Computed values

crystal & symmetry & theory & result \\
\hline
Zn$_{15}$HgSi$_8$O$_{32}$ & P1, no. 1 & r2SCANh & E$_f$ -2.23 eV atom⁻¹ \\
Zr$_9$S$_2$ & I4$_1$/amd, no. 141 & r2SCAN & shear modulus 54 GPa; Young's modulus E 140 GPa \\